First-principles data

At the r²SCAN+rVV10 level, indium-site zinc (Zn_In) (site 2 of 2) in ε-indium monoselenide (space group P-6m2, #187) (1 of 16 replaced) (remark: doubtful) shows a substitutional energy of 0.69 eV.